crystal	system	theory	remark	segregation energy relative to a substitutional site in bulk RuAl (negative = favorable segregation) [eV]
Ag substituting for Ru at the Σ3 (112)[1-10] symmetric tilt grain boundary in RuAl with the CsCl structure	substituting on the most open Ru site, one solute atom per 0.87 nm²	r2SCAN meta-GGA	not checked against measurements; the host has moments that may be an artifact	-0.01